DFT results

We ran GGA-PBE on tetragonal ordered Sn₀.₅Si₀.₅O₂ (space group I4̄) and found that its lowest zone-centre optic mode frequency (negative when imaginary) is 116.5 1/cm, its mean electronic dielectric constant ε_∞ is 2.613, its isotropically averaged refractive index n(λ → ∞) is 1.616 and its birefringence n_∥ − n_⊥ relative to the optic axis is 0.022.